We ran HSE on Mo2CrN [P6_3/mmc] and found that its density of electronic states g(E) within roughly 0.2 eV on either side of the Fermi level is 0.287 states/eV per atom, its electron spin polarization in an energy window around EF is 54.55 % and its highest spin moment of any atom is 3.387 μB.
We ran HSE on Ti4CoCu8Al3 [P4/mmm] (-0.8% biaxial strain in the (001) plane) (remark: doubtful: the cells may be in different spin or electronic states, so their differences needn't come from the stated change) and found that its magnetic moment per atom is 0.4 μ_B/atom.
When PtPdGeSi [P4mm] is calculated with r²SCAN, the density of electronic states g(E) within roughly 0.2 eV on either side of the Fermi level is 0.172 states/eV per atom, the mean carrier speed at the Fermi energy is 8.408 10⁵ m/s, the VRH shear modulus G is 64.11 GPa, the Young's modulus (Voigt–Reuss–Hill average) is 169.6 GPa, the second-order elastic constant C11 is 185.4 GPa and the second-order elastic constant C12 is 131.8 GPa.
We ran MACE-MPA-0 (machine-learned potential) on Al3S4 [C2/m] and found that its ΔHf is -0.9 eV atom⁻¹.
We ran DFT-LDA on Zr3S5Te [P3m1] and found that its density of electronic states g(E) within roughly 0.2 eV on either side of the Fermi level is 0.215 states/eV per atom.
When Cu2MoI6 [R-3] is calculated with r2SCAN+rVV10, the volumetric mass density is 5.624 g/cm³, the average nearest-neighbour interatomic distance is 2.535 Å, the lattice constant a is 7.065 Å, the c is 20.17 Å and the average I-site bond length (2 nearest neighbors) is 2.646 Å.
We ran TASK on NaNCO [R3m] (+2.4% biaxial strain parallel to (0001), zero out-of-plane strain) and found that its hole effective mass mh* harmonically averaged over directions is 2.421 m_e.
We ran PBEsol+SOC on NpCuPO [P4/nmm] and found that its density of electronic states g(E) within roughly 0.2 eV on either side of the Fermi level is 1.274 states/eV per atom, its highest spin moment of any atom is 2.785 μB and its magnitude of the largest atomic orbital magnetic moment is 2.317 μB.
When CClN [Pmmn] (P = 1.5 GPa) is calculated with HSE06+D3 (remark: doubtful), the hole effective mass mh* harmonically averaged over directions is 3.649 m_e.
When Ba2LaRuO6 [R-3] (ε_[1-100] = -1.6%, uniaxial) is calculated with HSE, the magnetic moment per atom is 0.3 μ_B/atom.
When Li2SnI4 [P-1] (ordered, space group C2/m) is calculated with PET-OMAD-S+D3(BJ) (machine-learned potential), the average volume per atom is 30 A^3/atom.
When Ba2PBr [R-3m] is calculated with GGA-PBEsol, the second-order elastic constant C33 is 40.35 GPa, the second-order elastic constant C44 is 19.21 GPa, the ν (Hill average) is 0.267, the polycrystalline P-wave velocity is 3.423 km s⁻¹, the aggregate shear-wave velocity VS is 1.930 km s⁻¹ and the θD from elastic constants is 193.8 K.
We ran DFT-LDA on ZrCo2Ga Heusler alloy (+2% biaxial strain parallel to (001), zero out-of-plane strain) and found that its theoretical energy band gap is 0.0 eV.
When YbAs [Fm-3m] is calculated with SCAN+rVV10, the density of electronic states g(E) within roughly 0.2 eV on either side of the Fermi level is 0.089 states/eV per atom.
When Mn3Si [Pm-3m] is calculated with r²SCAN, the bulk modulus B is 63 GPa.
We ran MACE-MPA-0 (machine-learned potential) on Fe8GaN4 [I4/m] and found that its ΔHf is 0.0 eV atom⁻¹.